- O vacancy in the near-interface region of SiO2 on strained Si0.75Ge0.25(001) (matched to Si), layer: amorphous SiO2, distance from interface 2: 0.7 Å, bonded atoms: 2 Si: TASK (remark: one site in one model; one charge is only metastable; the same calculation in HSE06 missed its lab check) E_t − E_v (+2/+1), Si0.75Ge0.25 -0.59 eV, E_t − E_v (+2/0), Si0.75Ge0.25 -1.47 eV, E_t − E_v (+1/0), Si0.75Ge0.25 -2.35 eV